When a Si(Hf)-Ta(Hf) pair in monoclinic hafnium oxide (charge 0, spin 1/2, about C1 symmetry, nucleus: O with 1 Ta at 2.04 Å and 2 Hf at 2.10 to 2.14 Å, 2.77 Å from the atom with the most spin) is calculated with HSE, the atomic p spin population ρp (PAW sphere) is 0.015 electrons.